Calculated properties

At the GGA-PBE level, AlGaIn2P2As2 (Pm, No. 6) shows a ΔE_mix vs. Pm Ga3AlP2As2 and Pm In3AlP2As2 of 6.346 meV atom⁻¹. At the rev-vdW-DF2 level, AlGa2InP2As2 (Pm, No. 6) shows a ΔE_mix vs. Pm Ga3AlP2As2 and Pm In3AlP2As2 of 20.47 meV atom⁻¹.